1. SbVTe<sub>3</sub>Se, two-dimensional crystal: DFT-PBE (remark: doubtful: it includes the strain energy of another functional's geometry) enthalpy of mixing from the two-dimensional end members SbVSe<sub>4</sub> and SbVTe<sub>4</sub> of the same structure type -3.200 meV/atom